We ran RPBE on N diffusion along the Σ17 (530)[001] symmetric tilt grain boundary in bcc Mo (remark: the same calculation in r2SCAN missed its lab check) and found that its E_seg relative to the most stable bulk Mo site (negative = bound) is -1.78 eV.